the study of adsorption in BEEF-vdW (on RPBE's structures) gives a (101) slab of Ta$_5$Ge$_3$ (I4/mcm) a Bayesian error estimate σ for the adsorption energy of hydrogen (BEEF-vdW) of 0.07 eV.
r2SCAN+D4 predicts that anti-CdI2-type dititanium oxide has a net magnetization of 0.00 μB/atom.
DFT-HSE06 predicts that Hf2MoO6 (P-1) has a theoretical smallest valence-to-conduction band separation at the same k-point of 1.84 eV.
r2SCANh gives HgZn7Te8O32 (C2) a cell volume per atom of 11.4 A^3/atom.